Computed values

crystal & case & theory & remark & result \\
\hline
the reaction N2H4* → NH2NH* + H* on Mo(110) precovered with 5.3 Cl per nm² & 1.12 nm² cell & optB88-vdW//rev-vdW-DF2 & the same calculation in rev-vdW-DF2 missed its lab check on clean surfaces' barriers; the layer rearranges into a higher form than its reference, and a lower one may exist; any barrier to entering the layer is left out & transition-state energy referenced to the vapor-phase reactant -0.74 eV \\
reaction Ir(MeCp)(chd)* → Ir(chd)* + (MeCp)* on Ir(111) precovered with 7.4 O per nm² & 1.61 nm² cell, chd: 1,3-cyclohexadiene & rev-vdW-DF2 & this method missed its lab check on clean surfaces' barriers; the path may rise further; any barrier to entering the layer is left out; only an estimate, as no saddle converged & transition-state energy referenced to the vapor-phase reactant -0.14 eV \\
reaction Ru(Me-amd)2(CO)2* → Ru(Me-amd)(CO)2* + Me-amd* on Ru(0001) precovered with 4.4 C2H5 per nm² & 1.59 nm² cell, Me-amd: N,N'-dimethylacetamidinate & RPBE//rev-vdW-DF2 & the layer rearranges into a higher form than its reference, and a lower one may exist; the search may have missed a lower arrangement of the layer; DFT didn't follow the whole path & transition-state energy referenced to the vapor-phase reactant 3.13 eV \\
the reaction SiH3CH3* → SiH2CH3* + H* on Si-terminated C54-TiSi2(111) precovered with 10.3 CH3 per nm² & 1.36 nm² cell & rev-vdW-DF2 & this method missed its lab check on clean surfaces' barriers; the layer has a lower arrangement that the search missed; the barrier may be too high, as the path starts above the reactants' lowest state; the surface itself rearranges; counts from the reactant's rearranged layer; may include a further rebuilding of the surface & transition-state energy referenced to the vapor-phase reactant 2.01 eV \\
the reaction MoCl4* → MoCl3* + Cl* on Si-terminated tetragonal MoSi2(112) precovered with 5.6 I per nm² & 1.24 nm² cell & RPBE//rev-vdW-DF2 & the barrier may be too high, as the path starts above the reactants' lowest state; the saddle has no imaginary mode on a rigid slab; the surface itself rearranges; the layer rearranges into a higher form than its reference, and a lower one may exist; the search may have missed a lower arrangement of the layer & transition-state energy referenced to the vapor-phase reactant 3.11 eV; TS energy shift, covered minus clean surface, gas-referenced 4.32 eV \\
CH$_{3}$CH$_{2}$I* dissociation to CH$_{2}$CH$_{2}$I* and H* on the Rh(111) surface at a Cp precoverage of 1.9 nm⁻² & slab cell with a surface area of 1.57 nm² & r²SCAN+rVV10//rev-vdW-DF2 & the same calculation in rev-vdW-DF2 missed its lab check on clean surfaces' barriers; any barrier to entering the layer is left out; only an estimate, as no saddle converged; the slab's lower magnetic state isn't used; further bonds break past the saddle & transition-state energy referenced to the vapor-phase reactant -0.63 eV \\
reaction Ni(CO)4* → Ni(CO)3* + CO* on Ni-terminated δ-Ni2Si(100) (axes b < a < c) precovered with 22.9 Ni per nm² & slab cell with a surface area of 1.05 nm² & optB88-vdW//rev-vdW-DF2 & the same calculation in rev-vdW-DF2 missed its lab check on clean surfaces' barriers & transition-state energy referenced to the vapor-phase reactant -2.86 eV \\
AlH(CH$_{3}$)$_{2}$* → AlH(CH$_{3}$)* + CH$_{3}$* over IrAl(110) terminated by Al and Ir, Cl precoverage 7.8 nm⁻² & slab cell with a surface area of 1.02 nm² & optB88-vdW//rev-vdW-DF2 & the same calculation in rev-vdW-DF2 missed its lab check on clean surfaces' barriers; the saddle has no imaginary mode on a rigid slab; the surface itself rearranges; the layer rearranges into a higher form than its reference, and a lower one may exist; the barrier may be too low, as DFT didn't follow the whole path; any barrier to entering the layer is left out & transition-state energy referenced to the vapor-phase reactant -0.97 eV \\
W(CH$_{3}$)$_{6}$* splitting into W(CH$_{3}$)$_{5}$* and CH$_{3}$* on the (112) facet of tetragonal WSi$_{2}$, Si-terminated, with 14.5 Si per nm² preadsorbed & slab cell with a surface area of 1.24 nm² & r²SCAN+rVV10//rev-vdW-DF2 & the same calculation in rev-vdW-DF2 missed its lab check on clean surfaces' barriers; the search may have missed a lower arrangement of the layer & transition-state energy referenced to the vapor-phase reactant 0.01 eV \\
the reaction CoCp(CO)2* → Co(cyclo[CCHCHCHCH])(CO)2* + H* on Co/Si-terminated CoSi(100) precovered with 2.6 N(CH3)2 per nm² & 1.56 nm² cell & r²SCAN+rVV10//rev-vdW-DF2 & the same calculation in rev-vdW-DF2 missed its lab check on clean surfaces' barriers; the slab's lower magnetic state isn't used & transition-state energy referenced to the vapor-phase reactant -2.04 eV; TS energy shift, covered minus clean surface, gas-referenced 0.39 eV \\
reaction Al(C2H5)3* → Al(C2H5)2* + C2H5* on Al/Ni-terminated NiAl(110) precovered with 3.0 (EtCp) per nm² & slab cell with a surface area of 1.64 nm² & optB88-vdW//rev-vdW-DF2 & the same calculation in rev-vdW-DF2 missed its lab check on clean surfaces' barriers & transition-state energy referenced to the vapor-phase reactant 0.05 eV \\
H elimination from adsorbed SiH$_{3}$N(CH$_{3}$)$_{2}$ to adsorbed SiH$_{2}$N(CH$_{3}$)$_{2}$ on Si-terminated IrSi(011) (lattice axes b < a < c) carrying 5.1 F/nm² & slab cell with a surface area of 1.57 nm² & rev-vdW-DF2 & this method missed its lab check on clean surfaces' barriers; any barrier to entering the layer is left out; only an estimate, as no saddle converged & transition-state energy referenced to the vapor-phase reactant -0.99 eV \\
reaction Ni(iPr-dad)2* → Ni(CH3CH(CH3)NCHCHNC(CH3)CH3)(iPr-dad)* + H* on Ni/Si-terminated NiSi(111) precovered with 1.3 N(CH3)2 per nm² & 1.54 nm² cell, iPr-dad: 1,4-diisopropyl-1,4-diazabutadiene & RPBE//rev-vdW-DF2 & any barrier to entering the layer is left out & transition-state energy referenced to the vapor-phase reactant 1.64 eV \\
reaction Cu(Me-amd)* → Cu* + Me-amd* on Al-terminated θ-CuAl2(001) precovered with 6.8 CH3 per nm² & 1.46 nm² cell, Me-amd: N,N'-dimethylacetamidinate & r²SCAN+rVV10//rev-vdW-DF2 & the same calculation in rev-vdW-DF2 missed its lab check on clean surfaces' barriers; the saddle has no imaginary mode on a rigid slab; the surface itself rearranges; the layer rearranges into a higher form than its reference, and a lower one may exist & transition-state energy referenced to the vapor-phase reactant -3.87 eV \\
the reaction CoH(PF3)4* → CoH(PF3)3* + PF3* on Si-terminated CoSi2(111) precovered with 5.4 Cl per nm² & 1.49 nm² cell & RPBE//rev-vdW-DF2 & the barrier may be too high, as the path starts above the reactants' lowest state; only an estimate, as no saddle converged & transition-state energy referenced to the vapor-phase reactant 3.08 eV; TS energy shift, covered minus clean surface, gas-referenced 1.01 eV \\
surface reaction Al(CH$_{3}$)$_{2}$Cl* → Al(CH$_{3}$)$_{2}$* + Cl* over Al-terminated Al$_{3}$Ti(110) with a preadsorbed Cl density of 10.0 per nm² & slab cell with a surface area of 1.4 nm² & RPBE//rev-vdW-DF2 & the surface itself rearranges; counts from the reactant's rearranged layer; may include a further rebuilding of the surface & transition-state energy referenced to the vapor-phase reactant 4.73 eV \\
reaction Rh(CH2CHCH2)(CO)2* → Rh(CO)2* + CH2CHCH2* on Si-terminated MnP-type RhSi(011) (axes b < a < c) precovered with 20.2 Rh per nm² & slab cell with a surface area of 1.58 nm² & rev-vdW-DF2 & this method missed its lab check on clean surfaces' barriers; the surface itself rearranges & transition-state energy referenced to the vapor-phase reactant -4.37 eV; TS energy shift, covered minus clean surface, gas-referenced -1.69 eV \\
cyclo[C(CH$_{3}$)(SiI$_{3}$)CHCHCHCH]* → cyclo[C(CH$_{3}$)(SiI$_{2}$)CHCHCHCH]* + I* on the Si-terminated HfSi(210) surface (b < c < a setting) & - & rev-vdW-DF2 & this method missed its lab check; the barrier may be too low, as DFT didn't follow the whole path; it probably has a faster way to split & transition-state energy referenced to the vapor-phase reactant -2.49 eV \\
NbBr$_{5}$* → NbBr$_{4}$* + Br* on Cl-precovered, Si-terminated NbSi$_{2}$(10$\bar{1}$2) (7.8 Cl/nm²) & slab cell with a surface area of 1.53 nm² & optB88-vdW//rev-vdW-DF2 & the same calculation in rev-vdW-DF2 missed its lab check on clean surfaces' barriers; the layer has a lower arrangement that the search missed; the surface itself rearranges; the layer rearranges into a higher form than its reference, and a lower one may exist; any barrier to entering the layer is left out & transition-state energy referenced to the vapor-phase reactant -0.09 eV \\
reaction PtCl2(CO)2* → PtCl2(CO)* + CO* on Si-terminated PtSi(011) (axes b < a < c) precovered with 15.8 Si per nm² & slab cell with a surface area of 1.58 nm² & r²SCAN+rVV10//rev-vdW-DF2 & the same calculation in rev-vdW-DF2 missed its lab check on clean surfaces' barriers; the search may have missed a lower arrangement of the layer; only an estimate, as no saddle converged & transition-state energy referenced to the vapor-phase reactant -0.99 eV \\
elementary step Al(CH$_{3}$)$_{2}$Cl* → Al(CH$_{3}$)Cl* + CH$_{3}$* on the Al/Sc termination of Al$_{3}$Sc(111) in the presence of 10.3 preadsorbed Sc atoms/nm² & slab cell with a surface area of 1.16 nm² & rev-vdW-DF2 & this method missed its lab check on clean surfaces' barriers; the barrier may be too high, as the path starts above the reactants' lowest state & transition-state energy referenced to the vapor-phase reactant -2.31 eV \\
the reaction Si(CH3)3(OC(CH3)(CHC(CH3)(O)))* → Si(CH3)2(OC(CH3)(CHC(CH3)(O)))* + CH3* on Cu(111) & - & RPBE//rev-vdW-DF2 & - & transition-state energy referenced to the vapor-phase reactant 2.84 eV \\
the reaction SiBr4* → SiBr3* + Br* on Si-terminated Mo3Si(110) precovered with 11.8 Si per nm² & 1.35 nm² cell & RPBE//rev-vdW-DF2 & the saddle is mainly another motion than the bond's breaking & transition-state energy referenced to the vapor-phase reactant 0.77 eV \\
SiCl$_{3}$I* → SiCl$_{2}$I* + Cl* on the Sc/Si-terminated ScSi(010) surface (lattice constants c < a < b) & - & r²SCAN+rVV10//rev-vdW-DF2 & the same calculation in rev-vdW-DF2 missed its lab check; it probably has a faster way to split; only an estimate, as no saddle converged; a reactant or product has no intact minimum & transition-state energy referenced to the vapor-phase reactant -0.30 eV \\